SevenNet-0 (machine-learned potential) run on rhombohedral Pb1 Se2 Zn1 [R-3m] finished: elastic stiffness c11 = 57.91 GPa, elastic stiffness c12 = 62.17 GPa, elastic stiffness c13 = 44.40 GPa, elastic stiffness c33 = 98.11 GPa, elastic stiffness c44 = 17.63 GPa
PET-OMAD-S (machine-learned potential) run on tetragonal O6 Re1 S1 [I4/mmm], under 7.5 GPa pressure finished: cell volume per atom = 10.5 Å^3/atom
r2SCAN meta-GGA run on rhombohedral ordered Ta0.5Nb0.5Ge [R-3m] finished: cell volume per atom = 18.1 Å^3/atom
DFT (PBE) run on wurtzite AlSb [P63mc] finished: frequency of the lowest Γ-point optical mode (negative values denote imaginary frequencies) = 47.93 1/cm